Simulation summary

CH₂HgN₅ (space group P2₁/c, monoclinic); r²SCAN+rVV10; calculated smallest direct band-gap energy Eg,dir 3.78 eV; bandgap calculated with spin–orbit coupling (SOC) 3.60 eV
SnVI4 (space group C2/m); r²SCAN+U+rVV10; calculated smallest direct band-gap energy Eg,dir 2.13 eV; bandgap calculated with spin–orbit coupling (SOC) 1.96 eV